Calculated properties

transition-state theory on optB88-vdW//r2SCAN+rVV10 (no better than guessing on published processes) predicts that the initial uptake of tetrakis(tert-butoxo)hafnium with no inhibitor on bare Cu(111) vs. AlN(0001) with θ(NH$_2$) = 0.75 and θ(NH$_3$) = 0.25 per top Al atom (precursor supplied at 10 Pa) (remark: r2SCAN+rVV10 missed its lab check on sticking probabilities; first steps on ideal surfaces, not a film's selectivity; the limits are for a further step that takes 1 s or no time; this approach missed its lab check on selectivity) has a lower limit of log10 of the uptake rate on Cu(111) over that on AlN (150 °C) of -0.5, a lower limit of log10 of the uptake rate on Cu(111) over that on AlN (250 °C) of 4.5, a lower limit of log10 of the uptake rate on Cu(111) over that on AlN (350 °C) of 2.4, a upper limit of log10 of the uptake rate on Cu(111) over that on AlN (150 °C) of 7.3, a upper limit of log10 of the uptake rate on Cu(111) over that on AlN (250 °C) of 7.5 and a upper limit of log10 of the uptake rate on Cu(111) over that on AlN (350 °C) of 6.8.